{"compound": "InGaAlN3", "space_group": "Cm", "method": "PBE", "CBM effective mass [mₑ]": 0.16}
{"compound": "zirconium titanium oxide (ZrTi3O8)", "space_group": "C2/m, No. 12", "system": "+1% biaxial strain in the (001) plane", "method": "GFN1-xTB (tight binding)", "computed energy band gap [eV]": 1.51}
{"compound": "SnCu2P2Cl2", "space_group": "Fmm2, No. 42", "method": "PET-OMat-S (machine-learned potential)", "E_f [eV atom⁻¹]": -0.28}
{"compound": "SnLa2N2S2", "space_group": "P-6m2, No. 187", "system": "at 1 GPa", "method": "PBE", "atomic volume [A^3/atom]": 20.7}